ordered GaSb₀.₇₅P₀.₂₅ [P4̄3m], keeping the In₄Sb₃P lattice by r²SCAN => lowest optical phonon at the zone centre (negative if imaginary) 71.99 cm⁻¹